Within collision-limit rate theory on ωB97M-V//ωB97X-D3(BJ), the exchange reaction HfH2I2(g) + BH3(g) → HfH3I(g) + BH2I(g) (remark: not checked against measurements; no saddle was found, and the real rate may be far lower; one step's saddle wasn't found in DFT; the pair may be trapped as a complex) is found to have an upper bound on log10 k_HPL at 100 °C (k in cm³/molecule/s) of -26.5, an upper bound on log10 k_HPL at 200 °C (k in cm³/molecule/s) of -22.7, an upper bound on log10 k_HPL at 300 °C (k in cm³/molecule/s) of -20.2 and an upper bound on log10 k_HPL at 400 °C (k in cm³/molecule/s) of -18.4.
Cadmium replacing aluminum (Cd(Al)) in ordered In0.75Al0.25As (space group P-43m, no. 215) (an ordered alloy, in the growth that favours it most, with chemical potentials relative to the elements of -0.17 eV for Cd and -1.1 eV for Al) was studied in r2SCAN+rVV10 with HSE06 band edges + a hydrogenic model with r2SCAN's band mass (remark: not checked against measurements), where its E_form at the VBM (q = 0) equals 0.82 eV.